DFT results

With r²SCAN with HSE06 band edges, we obtain for vanadium substituting for niobium in trigonal LiNbO₃ (remark: less sure for a partly filled d or f shell; a charge may not be stable; the host's gap is unsure; this method missed its lab check) an acceptor level (0/−1) above E_v of 3.54 eV, an acceptor level (0/−1) below E_c of 1.49 eV, a double acceptor level (−1/−2) above E_v of 3.78 eV and a double acceptor level (−1/−2) below E_c of 1.25 eV.

Calculations on a Ga atom (bonded to 4 O at 1.84 to 1.91 Å) in a-In–Ga–Zn–O with cation ratio In:Ga:Zn = 10:1:1 (quenched sample no. 7, free of defects) with r²SCAN with semicore states (remark: such values missed their lab check; a learned potential made the glass; the sign means little, as η is near 1) yield a ⁷¹Ga QCC (C_Q) of -13.9 MHz.

With DFT-HSE06, we obtain for an Ir_Zn center in wurtzite ZnO (No. 186) (spin magnetic moments of 1 and 2 μB in charge states +2 and +1, respectively) (remark: such values missed their lab check) a relaxation energy in charge state +2, from the equilibrium geometry of charge state +1 of 1.04 eV, a dimensionless Huang–Rhys coupling constant S for the defect relaxing in charge state +2 from its charge +1 geometry of 31, a ħΩ (charge +2, +2/+1 configuration coordinate) of 30 meV, a relaxation energy in charge state +1, from the equilibrium geometry of charge state +2 of 1.08 eV, a dimensionless Huang–Rhys coupling constant S for the defect relaxing in charge state +1 from its charge +2 geometry of 34 and a ħΩ (charge +1, +2/+1 configuration coordinate) of 28 meV.

Calculations on the reaction Ru(cymene)* + O* → Ru(cyclo[C(CH(CH2)(CH3))CHCHC(CH3)CHCH])* + OH* on Ru(10-15) (cymene: p-cymene) with harmonic transition-state theory on RPBE//rev-vdW-DF2 (remark: an adsorbate's ring lies on the surface, and has nearly left its metal) yield a log10 of the forward rate constant in site⁻¹ s⁻¹ at 200 °C and unit coverages of -2.5, a log10 of the forward rate constant in site⁻¹ s⁻¹ at 300 °C and unit coverages of 0.2 and a log10 of the forward rate constant in site⁻¹ s⁻¹ at 400 °C and unit coverages of 2.1.